Simulation summary

Task: estimate the r2SCAN meta-GGA result for orthorhombic NaRhRuO4 [Pnma].
Answer: theoretical band-gap energy 0.28 eV

Q: What does HSE06 with spin-orbit coupling give for GaAl4Sb5 [Cmc21]?
A: The theoretical band-gap energy is 1.20 eV.
Measurements on Al0.8Ga0.2Sb (alloy, F-43m) find a band gap of 1.49 eV (300 K, cast ingot, p-type 8.6e17 to 2.8e18 cm-3, optical).